First-principles data

clean Ir(111), surface Ir atom (bonded to 9 Ir, and to N of the adsorbate; 0.2 Å above the adsorbate-free surface's top heavy atom; one of 2 alike) beside intact adsorbed Hf(NMe2)4, coverage 0.98 per nm² / r²SCAN on r²SCAN+rVV10 geometries / Bader charge of Ir (ground state) 0.13 e / Bader charge of Ir (with the core hole, counting its charge) -0.03 e